{"formula": "SrHgSn", "sg": "P6₃mc, no. 186", "xc": "r²SCAN", "bulk modulus [GPa]": 37}
{"formula": "GaAlO₃", "sg": "R3m, no. 160", "xc": "HSE06", "net moment [μB per atom]": 0.00}
{"formula": "gamma-MoTe₂", "xc": "r²SCAN+rVV10", "mean absorption of a small sphere in water from 400 to 700 nm [μm² per μm³]": 6.8}
{"formula": "Li4H3(OH)", "sg": "R3m", "xc": "r²SCAN+rVV10", "energy of formation [eV per atom]": -0.82}